Computed values

[ωB97X-D3(BJ)] gaseous Fe(iPr-amd)2⁻, quartet, anion of: bis(N,N'-diisopropylacetamidinato)iron (remark: more diffuse functions might bind the anion more; the ion is at best metastable): length of the shortest bond between central Fe and ligand N = 2.161 Å, longest Fe–N distance from the central atom to a ligand = 2.170 Å, smallest ∠(N–Fe–N) = 62 °, widest N–Fe–N angle = 143 °